Simulation summary

formula; space group; case; theory; remark; result
Cu(111) (one adatom); -; added Cu atom (originally bonded to 3 Cu) carrying 1 acac, cell area 1.37 nm²; r2SCAN+rVV10; -; "q_Bader(Cu) 0.48 e; summed ligand Bader charge -0.68 e; Δz(Cu), outward positive 0.01 Å; minimum bond length of the Cu atom to the surface 2.37 Å; number of unbroken bonds between the Cu atom and the surface 3"
zirconium oxide; Pca21; Cu in an interstitial position; DFT (r2SCAN); this charge state isn't settled; "Bader charge on Cu for defect charge state q = -2 -0.10 e; Bader charge on Cu for defect charge state q = -3 -0.27 e"
bare (111) facet of Cu2O; -; top Cu atom (originally bonded to 1 O) carrying 1 acac (the surface has 1 H on its O atoms), cell area 1.24 nm²; r2SCAN+rVV10; -; "q_Bader(Cu) 0.69 e; summed ligand Bader charge -0.74 e; Δz(Cu), outward positive 0.57 Å; minimum bond length of the Cu atom to the surface 1.91 Å; number of unbroken bonds between the Cu atom and the surface 1"
zincblende aluminium antimonide; -; Cu in an interstitial position; r2SCAN+rVV10; this charge state isn't settled; Bader charge on Cu for defect charge state q = +1 -0.14 e
zincblende GeSi; F-43m; Cu in an interstitial position; DFT (r2SCAN); -; "Bader charge on Cu for defect charge state q = +1 0.22 e; Bader charge on Cu for defect charge state q = 0 0.03 e"
zincite (zinc(II) oxide); -; Cu incorporated on the Zn sublattice; DFT (r2SCAN); -; "Bader charge on Cu for defect charge state q = +1 1.27 e; Bader charge on Cu for defect charge state q = 0 1.15 e; Bader charge on Cu for defect charge state q = -1 0.77 e"
CuI(110); -; top Cu atom (originally bonded to 3 I) carrying 1 TMEDA (TMEDA = tetramethylethylenediamine), cell area 1.52 nm²; r2SCAN+rVV10; includes a rearrangement of the surface; "q_Bader(Cu) 0.47 e; summed ligand Bader charge 0.14 e; Δz(Cu), outward positive 1.96 Å; minimum bond length of the Cu atom to the surface 2.55 Å; number of unbroken bonds between the Cu atom and the surface 2"
beta-gallia; -; Cu in an interstitial position; DFT (r2SCAN); -; "Bader charge on Cu for defect charge state q = +3 1.39 e; Bader charge on Cu for defect charge state q = +2 1.06 e; Bader charge on Cu for defect charge state q = +1 0.62 e"
CuCl2(001); -; top Cu atom (originally bonded to 4 Cl) carrying 1 HCOO (the surface has 1 Cl fewer), 1.67 nm² cell; r2SCAN+rVV10; a lower magnetic state may exist; "q_Bader(Cu) 1.06 e; summed ligand Bader charge -0.59 e; Δz(Cu), outward positive -0.06 Å; minimum bond length of the Cu atom to the surface 2.27 Å; number of unbroken bonds between the Cu atom and the surface 3"
2H-MoTe2; P63/mmc; interstitial Cu; r2SCAN+rVV10; -; Bader charge on Cu for defect charge state q = +1 0.18 e
molybdenite (molybdenum(IV) sulfide); P63/mmc; Cu in an interstitial position; r2SCAN+rVV10; -; Bader charge on Cu for defect charge state q = +1 0.59 e
bixbyite scandium(III) oxide; -; Cu in an interstitial position; DFT (r2SCAN); the guest may have taken a host atom's site; Bader charge on Cu for defect charge state q = -1 -0.33 e